Simulation summary

1. bare Ru(0001) versus amorphous HfO2 with 6.7 OH per nm², initial uptake of HfCl4 after the inhibitor diethyl disulfide (100 Pa; a layer with a one-molecule gap in each cell wherever it stays), precursor at 10 Pa: transition-state theory on optB88-vdW//r2SCAN+rVV10 (no better than guessing on published processes) (remark: r2SCAN+rVV10 missed its lab check on sticking probabilities; first steps on ideal surfaces, not a film's selectivity; one patch of a glass that a learned potential made; this approach missed its lab check on selectivity; uptake on HfO2 may be too high; uptake on Ru(0001) is rough) base-10 logarithm of the uptake rate on Ru(0001) relative to HfO2 at 150 °C 0.0, base-10 logarithm of the uptake rate on Ru(0001) relative to HfO2 at 250 °C 0.0, base-10 logarithm of the uptake rate on Ru(0001) relative to HfO2 at 350 °C 0.0